{"compound": "La4RhAg2In", "space_group": "R-3m", "system": "biaxial ε∥ = +1%, (0001) plane", "method": "PBEsol+DMFT", "max. long-lived d moment (PM state) [μ_B]": 0.028, "largest instantaneous d-shell magnetic moment [μ_B]": 1.202, "effective mass enhancement": 1.008}
{"compound": "Ca3SnHf2O9", "space_group": "P4/mmm", "system": "at 1.5 GPa", "method": "TPSS", "average electron effective mass [m_e]": 0.39}
{"compound": "HfNb3O8", "space_group": "R-3m", "system": "biaxial ε∥ = +1%, (0001) plane", "method": "LDA", "DOS near EF (about ±0.4 eV) [states/eV per atom]": 0.705}
{"compound": "FeSe2I", "space_group": "C2/m", "method": "SOGGA", "DOS near EF (about ±0.4 eV) [states/eV per atom]": 0.909, "largest local magnetic moment (spin contribution) [μ_B]": 0.761}